Calculated properties

LiScSTe (Pmm2), -1% biaxial strain in the (001) plane
functional: GGA-PBE
energy relative to the unstrained cell: 1.710 meV/atom
mean in-plane stress, positive in tension: -1.231 GPa

B-type Sc2O3, +1.5% uniaxial strain along [001]
functional: GGA-PBEsol
energy relative to the unstrained cell: 2.167 meV/atom
uniaxial stress, positive in tension: 4.452 GPa

Hg6Si2O7, 2D sheet, -2.4% uniaxial strain along a shortest lattice vector
functional: GGA-PBE
energy relative to the unstrained cell: 1.047 meV/atom
uniaxial stress, positive in tension: -0.280 N/m

GaAlAsSb (Pmm2), +1% uniaxial strain along [100]
functional: MACE-MPA-0 (machine-learned potential)
energy relative to the unstrained cell: 0.659 meV/atom
uniaxial stress, positive in tension: 0.787 GPa

GaS, sheet, -0.8% uniaxial strain in its plane, at right angles to a shortest lattice vector
functional: GGA-PBE
energy relative to the unstrained cell: 0.545 meV/atom
uniaxial stress, positive in tension: -0.630 N/m

Sc3InGaN5 (I4mm), +1% uniaxial strain along [001]
functional: GGA-PBE
energy relative to the unstrained cell: 0.796 meV/atom
uniaxial stress, positive in tension: 2.165 GPa

Sc2InAlN4 (P4/mmm), -0.5% uniaxial strain along [001]
functional: PET-OMAD-S (machine-learned potential)
energy relative to the unstrained cell: 0.240 meV/atom
uniaxial stress, positive in tension: -1.372 GPa

layered perovskite KLaTiO4, +0.8% biaxial strain in the (001) plane
functional: r²SCAN
energy relative to the unstrained cell: 0.853 meV/atom
mean in-plane stress, positive in tension: 1.367 GPa

In8As5Sb3 (Pm), -1.5% biaxial strain in the (100) plane
functional: GGA-PBE
energy relative to the unstrained cell: 3.976 meV/atom
mean in-plane stress, positive in tension: -1.321 GPa

WSeTe (P-6m2), -0.5% biaxial strain in the (0001) plane
functional: rev-vdW-DF2
energy relative to the unstrained cell: 0.725 meV/atom
mean in-plane stress, positive in tension: -0.965 GPa

Ge3Si13 (Cm), +2% uniaxial strain along [100], other dimensions held
functional: Tersoff (force field)
energy relative to the unstrained cell: 4.622 meV/atom
uniaxial stress, positive in tension: 3.564 GPa

PdNi3Si4 (Pm), -3% biaxial strain in the (001) plane
functional: GFN1-xTB (tight binding)
remark: doubtful: it relaxed to a cell whose proportions differ from the given one's by over 8%
energy relative to the unstrained cell: 9.631 meV/atom
mean in-plane stress, positive in tension: -3.379 GPa